DFT results

Crystal & Case & Functional & Remark & ⁶⁷Zn NMR quadrupolar coupling parameter C_Q [MHz] & EFG asymmetry parameter η \\
\hline
underdense amorphous InGaZnO4 of density 4.75 g/cm³ & Zn atom (bonded to 4 O at 1.93 to 2.05 Å), defect-free, melt-quenched sample 1 & r²SCAN & such values missed their lab check; a learned potential made the glass & -15.9 & 0.64 \\